Computed values

We ran rev-vdW-DF2 on Ge_Se point defect in suspended monolayer InSe and found that its thermodynamically stable charge state with the Fermi level at mid-gap is 0.00 e.
When Ta-for-Mo substitution in a freestanding 2H-phase MoTe2 monolayer is calculated with dielectric-dependent range-separated hybrid r²SCAN (remark: a charge is only barely stable), the thermodynamically stable charge state with the Fermi level at mid-gap is -1 e, the maximum stable charge state is 1 e and the lower end of the range of stable charges is -1 e.
We ran rev-vdW-DF2 on freestanding monolayer h-BN with Cu substituted at the B site and found that its thermodynamically stable charge state with the Fermi level at mid-gap is 0.00 e.
When an adatom of H on the Se face on free-standing monolayer WSSe (Janus 2H) is calculated with dielectric-dependent range-separated hybrid r²SCAN, the thermodynamically stable charge state with the Fermi level at mid-gap is 0.00 e, the maximum stable charge state is 1 e and the lower end of the range of stable charges is -1 e.
We ran dielectric-dependent range-separated hybrid r²SCAN on Pt adatom on a freestanding 2H-WSe2 monolayer (remark: a charge is only barely stable) and found that its thermodynamically stable charge state with the Fermi level at mid-gap is 0.00 e, its maximum stable charge state is 1 e and its lower end of the range of stable charges is -1 e.
When In on S's site in free-standing monolayer 2H-MoS2 is calculated with hybrid DFT (HSE06), the thermodynamically stable charge state with the Fermi level at mid-gap is 0.00 e, the maximum stable charge state is 1 e and the lower end of the range of stable charges is -1 e.
When Al adatom on freestanding monolayer 1T-SnSe2 is calculated with hybrid DFT (HSE06), the thermodynamically stable charge state with the Fermi level at mid-gap is 1 e, the maximum stable charge state is 1 e and the lower end of the range of stable charges is 0.00 e.
We ran rev-vdW-DF2 on K adatom on freestanding monolayer 1T-SnS2 and found that its thermodynamically stable charge state with the Fermi level at mid-gap is 1 e.
When Ti on W's site in free-standing monolayer 2H-WS2 is calculated with r²SCAN+rVV10, the thermodynamically stable charge state with the Fermi level at mid-gap is -1 e.
When Bi replacing one Se atom in isolated 1L puckered SnSe is calculated with rev-vdW-DF2, the thermodynamically stable charge state with the Fermi level at mid-gap is -1 e.
We ran rev-vdW-DF2 on P-for-Se substitution in a freestanding 2H-phase MoSe2 monolayer and found that its thermodynamically stable charge state with the Fermi level at mid-gap is -1 e.
When a single O atom adsorbed on the Se side of free-standing 2H Janus MoSSe monolayer is calculated with dielectric-dependent range-separated hybrid r²SCAN, the thermodynamically stable charge state with the Fermi level at mid-gap is 0.00 e and the only stable charge state is 0.00 e.
We ran dielectric-dependent range-separated hybrid r²SCAN on I-for-P substitution in suspended monolayer black phosphorus and found that its thermodynamically stable charge state with the Fermi level at mid-gap is 0.00 e, its maximum stable charge state is 0.00 e and its lower end of the range of stable charges is -1 e.
We ran dielectric-dependent range-separated hybrid r²SCAN on substitutional Cl at an inner N site in a freestanding MoSi2N4 monolayer and found that its thermodynamically stable charge state with the Fermi level at mid-gap is 0.00 e, its maximum stable charge state is 1 e and its lower end of the range of stable charges is 0.00 e.
We ran r²SCAN+rVV10 on O adatom on freestanding monolayer 1T-ZrS2 and found that its thermodynamically stable charge state with the Fermi level at mid-gap is 0.00 e.
When P on Se's site in free-standing monolayer PdSe2 (pentagonal) is calculated with rev-vdW-DF2, the thermodynamically stable charge state with the Fermi level at mid-gap is 0.00 e.
When Pt-site Re in free-standing 1T-PtSe2 single layer is calculated with hybrid DFT (HSE06) (remark: a charge is only barely stable), the thermodynamically stable charge state with the Fermi level at mid-gap is 0.00 e, the maximum stable charge state is 0.00 e and the lower end of the range of stable charges is -1 e.
When P on S's site in free-standing monolayer SnS (puckered) is calculated with rev-vdW-DF2, the thermodynamically stable charge state with the Fermi level at mid-gap is -1 e.
We ran hybrid DFT (HSE06) on S-site Bi in free-standing 1T-HfS2 single layer (remark: a further charge may be stable) and found that its thermodynamically stable charge state with the Fermi level at mid-gap is 1 e, its maximum stable charge state is 2 e and its lower end of the range of stable charges is -1 e.
We ran hybrid DFT (HSE06) on H adatom on a freestanding 2H-WTe2 monolayer and found that its thermodynamically stable charge state with the Fermi level at mid-gap is 1 e, its maximum stable charge state is 1 e and its lower end of the range of stable charges is -1 e.
We ran rev-vdW-DF2 on S_Ti point defect in suspended monolayer TiS3 and found that its thermodynamically stable charge state with the Fermi level at mid-gap is 0.00 e.
We ran hybrid DFT (HSE06) on Cl_ad on free-standing puckered single-layer GeS and found that its thermodynamically stable charge state with the Fermi level at mid-gap is -1 e, its maximum stable charge state is 1 e and its lower end of the range of stable charges is -1 e.
When Zr-site Se in free-standing 1T-ZrSe2 single layer is calculated with r²SCAN+rVV10, the thermodynamically stable charge state with the Fermi level at mid-gap is 0.00 e.